{"compound": "(1 0 0) IrRb4O4 surface", "space_group": "I4/m, No. 87", "system": "12.2 Å thick film", "method": "HSE06", "remark": "not the ground state", "surface energy [J m-2]": 0.4}
{"compound": "(0 1 0) NiLu surface", "space_group": "Pnma, No. 62", "system": "6.0 Å thick film", "method": "r2SCAN", "surface energy [J m-2]": 1.6}
{"compound": "CaMg5As4", "space_group": "P-3m1", "system": "(11-20) surface, 4.3 Å film", "method": "PBEsol", "CBM depth below vacuum [eV]": 3.4}
{"compound": "HgCd6Te7", "space_group": "P1, No. 1", "system": "neutral Cd vacancy (V_Cd) (site 4 of 6), supercell size: 28 atoms", "method": "r2SCAN+D4", "theoretical maximum bandgap in the neighbourhood of the Fermi energy [eV]": 0.982, "theoretical highest occupied to lowest unoccupied eigenvalue gap [eV]": 0.000}
{"compound": "Zn4Cu4Ca", "system": "slab model of the (101) surface, thickness: approx. 11 Å, indexing: ordered cell, substitution: Li for outermost Cu", "method": "HSE06", "E_vac − EF [eV]": 3.3}
{"compound": "(0 1 0) HgCd2Te3 surface", "space_group": "Cc, No. 9", "system": "20.7 Å thick film", "method": "HISS", "theoretical band gap [eV]": 1.6}
{"compound": "ZrTi3Zn8", "space_group": "P3m1", "system": "neutral Ti vacancy (next to 3 Ti, 12 Zn and 1 Zr), 36-atom cell, from the pure elements", "method": "MACE-MPA-0 (machine-learned potential)", "defect formation energy [eV]": 2.0}
{"compound": "InAlTe3", "space_group": "P21/c", "method": "PBEsol", "lowest zone-center optical phonon frequency (negative if imaginary) [1/cm]": 23.83}